First-principles data

DD-PBE0 run on amorphous indium zinc oxide (In:Zn = 2:1 in atomic ratio) with interstitial hydrogen, electron chemical potential at the CBM, ½H2 as the reservoir (remark: a learned potential made the glass; not checked against measurements; some of its traps are shallow in r2SCAN, and may ionise in a larger cell) finished: σ of the defect formation energy E^f over all sampled sites for q = -1 = 0.57 eV, standard deviation of E_form across sites for q = -1 (only the hydride included at q = -1) = 0.39 eV